First-principles data

[r2SCAN+rVV10] a Ge dangling bond (backed by two Si and one Ge) near the interface of SiO2 on relaxed Si0.25Ge0.75(001), 0.9 Å into the Si0.25Ge0.75 from interface 1, total charge 0, reaction: Ge• + HF → Ge-F + H (remark: one path at one site in one model; the released atom ends up bonded, not free; an end point may not be fully relaxed; the products have a lower arrangement; not checked against measurements): energy of the final state relative to the neutral dangling bond alone and HF in the gas = -0.13 eV
[LC-ωPBE] near-interface Si dangling bond backed by three C, SiO2 on 4H-SiC(1-100), 0.2 Å into the 4H-SiC from interface 1, total charge 0, reaction: Si• + HF → Si-F + H (remark: one path at one site in one model; the released atom ends up bonded, not free; the products have a lower arrangement; not checked against measurements): energy of the final state relative to the neutral dangling bond alone and HF in the gas = 0.00 eV